First-principles data

## 3C-SiC (space group F-43m), Fe_Si defect, 3C polytype, charge 0, spin 2, about C3v symmetry, nucleus: C with 3 Si at 1.88 to 1.90 Å and 1 Fe at 1.99 Å, 1.99 Å from the atom with the most spin
r2SCAN on HSE06 geometries results
remark: may be spin-contaminated; in a test radical the isotropic part was over 25% off the all-electron value
¹³C isotropic hyperfine parameter a_iso: -7.20 MHz
dipolar part of the ¹³C hyperfine interaction, (A∥ − A_iso)/2: -3.05 MHz